crystal; system; functional; remark; result
P on the Al site at the coincidence interface between Al₃Sc(111) and Ta-terminated TaN(0001) in the WC structure; one solute per 0.87 nm² of interface, lattice-matched at 1:4 surface cells with a 0° twist, mismatch strain of -1.6% and -1.6% taken up by TaN; r2SCAN; "not checked against measurements; an idealized interface, with no sites tried inside the TaN; the host has moments that may be an artifact; the conductor would break within itself first"; surface segregation energy of a substitutional solute from bulk Al₃Sc onto the Al₃Sc fracture surface (< 0 when bound) -1.25 eV
substitutional Si on the Al site at the Al₃Sc(111)/Ru(0001) coincidence interface; one impurity atom per 0.87 nm², near-coincidence match of 3:13 surface cells, in-plane rotation 16.1°, misfit accommodated by straining the ruthenium 2.7% and 2.7%; r2SCAN; "not checked against measurements; an idealized interface, with no sites tried inside the Ru; the conductor would break within itself first"; free-surface segregation energy from a substitutional site in bulk Al3Sc (negative if bound) (solute on the Ru fracture surface) -0.40 eV
S substituting for Al at the coincidence interface of Al3Sc(111) with Si-terminated 3C-SiC(111); one solute per 1.16 nm² of interface, lattice-matched at 4:13 surface cells with a 13.9° twist, mismatch strain of 4.1% and 4.1% taken up by SiC; r2SCAN; "not checked against measurements; an idealized interface, with no sites tried inside the SiC; the conductor would break within itself first; includes a transfer of charge that parted faces wouldn't have"; free-surface segregation energy E_seg^FS (solute on the SiC fracture surface, referenced to a substitutional site in bulk Al₃Sc, negative if bound) -1.58 eV